First-principles data

VAlO3 in R32 by HSE06 → volume per atom 9.3 Å3/atom
Ru4TiZrCr2Ba6K2O24 in C2/m by r2SCAN (remark: the magnetic order is undecided) → largest atomic magnetic moment 2.19 Bohr magnetons, net magnetization 0.00 T, E(lowest non-FM order) − E(FM) -217 meV per magnetic atom